{"compound": "wurtzite ZnO", "space_group": "P63mc", "system": "interstitial Fe, charge +2, 4 unpaired electrons", "method": "HSE06", "nearest-neighbor Fe–O distance [Å]": 1.89, "Fe–O stretching force constant for the nearest O atom [eV/Å²]": 12.0, "interatomic distance r(Fe–O) to the 2nd through 3rd closest O atoms [Å]": 2.23, "bond-stretching force constant between iron and each of its 2nd to 3rd closest oxygen atoms [eV/Å²]": 1.0, "distance from Fe to each of its 4th through 5th closest O neighbors [Å]": 2.23, "bond-stretching force constant k between Fe and its 4th through 5th closest O atoms [eV/Å²]": 1.3}